Calculated properties

Within r2SCAN, Fe6MnV (space group P4/mmm) is found to have a calculated energy band gap of 0.00 eV.